Computed values

compound; symmetry; system; method; result
Sn4CdSe5; #87; pressure: 1.5 GPa; N12; mean atomic volume 25.3 Å3/atom
Ca2Ni3As; R-3m; -; PET-OMat-S (machine-learned potential); "c44 25.20 GPa; νH 0.309; isotropic aggregate VP 4.828 km s⁻¹; S-wave velocity of the polycrystalline material 2.537 km s⁻¹; Debye temperature ΘD from the average sound velocity 334.3 K"